Calculations on the reaction Si3H8* → SiH3SiH2* + SiH3* on Si-terminated tetragonal WSi2(112) precovered with 12.9 O per nm² (1.24 nm² cell) with r2SCAN+rVV10//rev-vdW-DF2 (remark: the same calculation in rev-vdW-DF2 missed its lab check on clean surfaces' barriers; the surface itself rearranges; the layer rearranges into a higher form than its reference, and a lower one may exist; may include a further rebuilding of the surface; a lower path may have been missed; no saddle, and the path may rise further) yield an energy at the proposed path's maximum minus that of the non-interacting adsorbed products of 2.78 eV and an E_a,app along the proposed path (gas-phase reactant as reference) of 2.17 eV.